DFT results

compound; space group; case; functional; remark; ΔE_sub [eV]
RbKPtTe2; Imm2; Cs substituting for Rb, 1 in 8; r2SCAN+rVV10+SOC; doubtful: it includes the strain energy of another functional's geometry; 0.0